## WHf3S8 (space group P-6m2)
DFT (LDA) results
density of states within about 0.4 eV of the Fermi level: 0.235 states/eV per atom

## Rb₂TiBrCl₅ (space group I4mm)
DFT (r2SCAN) results
mean electronic relative permittivity: 3.204
long-wavelength refractive index (mean over directions): 1.790
birefringence (extraordinary less ordinary index): 0.040

## Ag₂LaAs₂ (space group P-3m1)
DFT (r2SCAN) results
density: 7.179 g/cm³
mean distance to the nearest neighbour: 2.746 Å
lattice constant a: 4.385 Å
lattice constant c: 7.006 Å
mean distance from the Ag site to its 4 nearest neighbours: 2.676 Å

## Zr2N (space group P-3m1)
DFT (r2SCAN) results
remark: without LO-TO splitting
top optical phonon: 489 cm-1